Simulation summary

At the MACE-MPA-0 (machine-learned potential) level, GdCuSn (space group P6_3mc, #186) ([1-100] axis strained uniaxially by +1%) shows a strain energy of 0.792 meV per atom and a uniaxial stress (tension positive) of 1.130 GPa.